{"formula": "ordered Sc3In0.25Al0.75", "sg": "P4/mmm", "case": "Cd_Al center (site 2 of 2), 1 in 6", "xc": "GAM", "remark": "doubtful: it includes the strain energy of another functional's geometry", "substitution energy [eV]": 0.64}
{"formula": "TiRhAl5", "sg": "P4/mmm", "case": "V_Rh^{0} center, 28-atom cell, from the pure elements", "xc": "r2SCAN meta-GGA", "formation energy [eV]": 3.35}
{"formula": "TiCoAl2", "sg": "R-3m", "xc": "PET-OMat-S (machine-learned potential)", "lowest optical phonon at the zone centre (negative if imaginary) [cm⁻¹]": 90.46}
{"formula": "Ti4O5", "sg": "I4/m", "case": "Cd substituting for Ti, 1 in 16", "xc": "PET-MAD-S 1.6 (machine-learned potential)", "substitution energy [eV]": 3.80}
{"formula": "Sr7In3O2", "sg": "P2/m", "case": "Bi_In center (next to 2 In and 10 Sr), 1 in 6", "xc": "r2SCAN meta-GGA", "substitution energy [eV]": -0.77}
{"formula": "Ni5In3", "sg": "Cmmm", "xc": "r2SCAN meta-GGA", "theoretical band gap [eV]": 0.00}
{"formula": "Rb2SrCaAs2", "sg": "P-4m2", "case": "Si_As center, 1 in 8", "xc": "r2SCAN+D3(BJ)", "remark": "doubtful: it includes the strain energy of another functional's geometry", "substitution energy [eV]": 2.99}
{"formula": "Pb2SSe", "sg": "P4/nmm", "case": "neutral Se-on-S antisite, 32-atom cell, from the pure elements", "xc": "vdW-DF-cx", "remark": "doubtful: it includes the strain energy of another functional's geometry", "formation energy [eV]": 0.12}
{"formula": "TeS2", "sg": "C2", "xc": "rev-vdW-DF2", "remark": "doubtful: it relaxed to a cell whose proportions differ from the given one's by over 8%", "hole mass (harmonic mean over directions) [m_e]": 0.322}
{"formula": "Cd7SnS2Se6", "sg": "Cm", "case": "V_Se^{0} center (site 6 of 6), 32-atom cell, from the pure elements", "xc": "r2SCAN meta-GGA", "formation energy [eV]": 2.78}
{"formula": "ordered Cd0.75Hg0.25O(010) surface", "sg": "Pmn2_1", "case": "12.7 Å film", "xc": "r2SCAN+D3(BJ)-ATM", "surface energy [J/m²]": 0.86}
{"formula": "ScZrIrAg(110) surface", "sg": "F-43m", "case": "7.0 Å film", "xc": "HSE06 hybrid DFT", "remark": "doubtful: it includes the strain energy of another functional's geometry", "surface energy [J/m²]": 1.39}
{"formula": "TaIrSi(110) surface", "sg": "Pnma", "case": "6.5 Å film", "xc": "r2SCAN meta-GGA", "density of states within about 0.2 eV of the Fermi level [states/eV per atom]": 0.564}
{"formula": "Mo2C(110) surface", "sg": "Pbcn", "case": "11.1 Å film", "xc": "SevenNet-l3i5 (machine-learned potential)", "surface energy [J/m²]": 3.36}
{"formula": "SrAgIn(10-10) surface", "sg": "P-62m", "case": "20.2 Å film", "xc": "vdW-DF-cx", "density of states within about 0.2 eV of the Fermi level [states/eV per atom]": 0.575}
{"formula": "LiSc2NbO6", "sg": "R3", "xc": "HSE06 hybrid DFT", "lattice constant a [Å]": 5.272, "lattice constant c [Å]": 14.41}
{"formula": "Ti2RuCoSi2(100) surface", "sg": "Pmn2_1", "case": "7.6 Å film", "xc": "r2SCAN+rVV10", "work function [eV]": 4.51}
{"formula": "LiCuAg2Cl4", "sg": "I-42m", "xc": "rSCAN", "remark": "doubtful: it includes the strain energy of another functional's geometry", "energy of mixing from LiAg3Cl4 and LiCu3Cl4 in the I-42m structure [meV/atom]": 4.533}
{"formula": "NaBC", "sg": "P63/mmc", "case": "(11-20) surface, 4.2 Å film", "xc": "optB88-vdW", "ionization potential [eV]": 3.06}
{"formula": "CrAs2", "sg": "Pnn2", "case": "H_i^{0} center, 36-atom cell", "xc": "DFT-LDA", "theoretical gap between filled and empty levels [eV]": 0.000}
{"formula": "YZnSn", "sg": "P6_3/mmc", "case": "Bi_Sn center, 1 in 12", "xc": "r2SCAN meta-GGA", "lattice constant a [Å]": 4.458, "lattice constant c [Å]": 16.23, "mean distance from the doped site to its 3 nearest neighbours [Å]": 2.784, "change in volume per atom [%]": 0.545}
{"formula": "LaCuGa", "sg": "P31m", "case": "neutral Ga vacancy, 27-atom cell", "xc": "r2SCAN meta-GGA", "density of states within about 0.4 eV of the Fermi level [states/eV per atom]": 0.621}
{"formula": "BaSi4O9", "sg": "P-6c2", "case": "Re_Si center (4-fold site), 1 in 8", "xc": "Hartree-Fock", "theoretical widest gap near the Fermi level [eV]": 11.64, "theoretical gap between filled and empty levels [eV]": 11.64}
{"formula": "Hf2CrN3(001) surface", "sg": "Immm", "case": "4.6 Å film", "xc": "GGA-PBEsol", "net magnetic moment [μB per atom]": 0.58}